| compound | system | method | remark | result |
|---|---|---|---|---|
| a Si dangling bond (backed by two N and one O) near the interface of Si4O5N2 on Si(001) | 1.9 Å into the amorphous Si4O5N2 from interface 1, total charge 0, reaction: Si• + HCl → Si-Cl + H | HSE06 | one path at one site in one model; an end point may not be fully relaxed; not checked against measurements | activation barrier in the forward direction 0.90 eV; reverse energy barrier 0.54 eV; reaction energy, ΔE 0.37 eV |
| the gas-phase reaction Te(NEtMe)2 + NH3 → Te(NH2)(NEtMe) + HNEtMe | - | transition-state theory on PBE0-D3(BJ) | not checked against measurements; the barrier from the reactants' complex may be much higher | log10 k_eff (s⁻¹) per molecule at 100 Pa co-reactant pressure and 200 °C -4.8; log10 k_eff (s⁻¹) per molecule at 100 Pa co-reactant pressure and 300 °C -3.5; log10 k_eff (s⁻¹) per molecule at 100 Pa co-reactant pressure and 400 °C -2.6 |
| amorphous InGaZnO4 | Zn atom (bonded to 4 O; to 3 O without the defect; 3.08 Å from the defect) at an O vacancy holding one H (charge -1; as H on metal; the missing O was bonded to 2 Ga and 1 Zn; nearest metals Ga at 1.9 Å, Zn at 2.1 Å, Ga at 2.7 Å, Ga at 3.1 Å and Zn at 3.4 Å) | HSE06 on r²SCAN geometries | such values missed their lab check; a learned potential made the glass; it may ionize in a larger cell; metals trap two of the electrons, and in HSE06 such forms are almost never as stable as charge +1 | ⁶⁷Zn quadrupolar coupling constant C_Q 43.2 MHz |
| reaction RuO₂F(g) → RuO₂(g) + F(g) | - | PBE0-D3(BJ)//ωB97X-D3(BJ) | not checked against measurements | D_0 4.06 eV |
| gas-phase reaction YCp2(NCO) → YCp2 + NCO | - | a collision-limit estimate on ωB97M-V//PBE0-D3(BJ) | not checked against measurements | upper-bound log10 k(p→∞) at 200 °C, with k in s⁻¹ -41.1; upper-bound log10 k(p→∞) at 300 °C, with k in s⁻¹ -30.7; upper-bound log10 k(p→∞) at 400 °C, with k in s⁻¹ -23.4 |
| SiH2(NEt2)2 adsorbed on Si0.5Ge0.5(100)-(2×1), with one H on each dimer atom | coverage 0.41 per nm², intact | RPBE-D3//r²SCAN+rVV10 | not checked against measurements; one random arrangement of the alloy | adsorption energy, negative when adsorption is favourable -0.55 eV |
| perovskite SrTiO3 with 2 La for Sr and 2 Sc for Ti in 8 formula units | one quasi-random cell, stress-free, space group Cc, pseudocubic axes a ≤ b ≤ c | PBEsol on r²SCAN+rVV10 geometries | this method missed its lab check | high-frequency dielectric constant along a 5.68; high-frequency dielectric constant along b 5.68; clamped-ion dielectric constant in the c direction 5.68 |
| Cu2O(100) with 5.6 bridging OH per nm² (a model of copper's native oxide), carrying the product of O-H* + Ru(PhEt)(Et-chd) → O-Ru(PhEt)(Et-chd·H)* | reaction Ru(PhEt)(Et-chd·H)* + H2 → Ru(Et-chd·H)(H2)* + PhEt, 1.43 nm² cell | optB88-vdW//r²SCAN+rVV10 | not checked against measurements | E(separated products) − E(separated reactants) 0.81 eV |
| wurtzite AlN co-doped with Zn (16.7% of cation sites) and Zr (16.7% of cation sites) | (0001) film, ε_xx = ε_yy = -3%, single SQS cell (Al₃₂Zn₈Zr₈N₄₈) | r²SCAN+rVV10 | this method missed its lab check | kt² 4.9 % |
| freestanding anatase (I41/amd) TiO₂ (001) slab with 10 cation layers | no adsorbates | r²SCAN+rVV10 | not checked against measurements | average net cation charge from Bader analysis in cation layer 1 from the surface, mean of both surfaces 2.28 e; average net cation charge from Bader analysis in cation layer 2 from the surface, mean of both surfaces 2.36 e; average net cation charge from Bader analysis in cation layer 3 from the surface, mean of both surfaces 2.36 e; average net cation charge from Bader analysis in cation layer 4 from the surface, mean of both surfaces 2.36 e; average net cation charge from Bader analysis in cation layer 5 from the surface, mean of both surfaces 2.36 e |
| the gas-phase ion-pair formation e⁻ + CuH(dmap) → Cu(dmap)⁺ + H⁻ + e⁻ | dmap: 1-dimethylamino-2-propoxo | PBE0-D3(BJ)//ωB97X-D3(BJ) | not checked against measurements | thermodynamic threshold energy at 0 K 8.61 eV |
| wurtzite Ga₀.₇₅Sc₀.₂₅N doped with 8.33% In on the cation sites | zero external stress, random alloy modelled by one Ga₃₂Sc₁₂In₄N₄₈ SQS | r²SCAN+rVV10 | not checked against measurements | unit-cell dimension a 3.295 angstrom; c lattice parameter 5.239 angstrom |
| Sr in place of Pb at the 180° domain wall on (100) in tetragonal PbTiO3 | with a and b clamped to SrTiO3, charge 0, defect at (0, 0, 0) of the non-polar parent's cell, one defect per 65 Å² of wall | LDA on r²SCAN+rVV10 geometries | not checked against measurements | defect-to-DW binding energy (positive means attraction) 0.105 eV; magnitude of the defect energy difference between the two domains 0.001 eV |
| HCOOH* → HCOO* + H* on Rh(111) precovered with 6.0 Cl/nm² | periodic surface cell of 1.01 square nanometres | harmonic transition-state theory on rev-vdW-DF2 | this method missed its lab check on clean surfaces' barriers; any barrier to entering the layer is left out | decadic logarithm of the reactive sticking coefficient at 300 °C in the absence of blocking by the layer -1.5 |
| t-HfO₂ (100) slab in vacuum (P42/nmc, 8 cation layers) | indexed in a 3.6 × 3.6 × 5.2 Å basis, double-sided HF adsorption, 3 per side per 37 Å² cell | LDA on r²SCAN+rVV10 geometries | not checked against measurements; it may have no barrier to the lower form; only metastable | surface formation energy (mean of both faces, relative to the crystal and free HF at 0 K) -1.00 J m-2; E_rel w.r.t. monoclinic P21/c bulk and HF(g) at 0 K -172.4 meV per cation |
| β-ZrF₄(100) + 1 ZrF₄ unit | ligand transfer F* + Hhfac → hfac* + HF, which hands hfac to the added Zr atom (originally bonded to 6 F), in-plane supercell area: 1.54 nm2 | r²SCAN+rVV10 | not checked against measurements | E_ads before reaction (negative = bound) -1.20 eV; energy of reaction between the separated reactants and the separated products -0.54 eV; energy change from the separated reactants to the products as adsorbed, desorption not included -0.19 eV |